First-principles data

a Pca2_1 ZrO₂ (001) slab in vacuum (6 cation layers) (polar axis along c, 1×2 supercell (53 Å²) with 2 OH⁻ adsorbed on the positive surface and 2 H⁺ on the negative surface, 2 Nd substituting for Zr and 1 oxygen vacancy, dopants in the outermost cation layer of the positive polar surface) was studied in one-shot HSE06 on r²SCAN+rVV10 orbitals and geometries (remark: not checked against measurements; includes a lasting rearrangement of the host; sensitive to the arrangement of H; the k-mesh can miss a band edge; 4f levels left out), where its surface ionization energy at the positive end of the polarization equals 6.91 eV, its ionization potential of the negatively polarized surface equals 6.28 eV, its electron affinity χ of the positively poled surface equals 1.94 eV, its electron affinity χ of the negatively poled surface equals 1.31 eV and its computed band gap (counting any surface states) equals 4.98 eV.